DFT results

BaMg2SbBi (space group P3m1) by PBEsol => incompressibility 37 GPa
Rh3As2 (space group P-3m1) by PBEsol => crystal density 9.955 g/cm3, mean distance to the closest neighbouring atom 2.446 Å, a-axis lattice constant 4.019 Å, lattice parameter c 5.467 Å, mean first-shell distance at the Rh site 2.499 Å
Pt8PdAu3 (space group C2/m) by optB88-vdW (remark: doubtful: it includes the strain energy of another functional's geometry) => formation energy referenced to the I4/mmm phases of Pt2Pd and Pt2Au -1.848 meV/atom
Zn2PBr (space group I-42d), uniaxial strain ∥ [001]: -1% by RS-DDH => calculated energy band gap 2.99 eV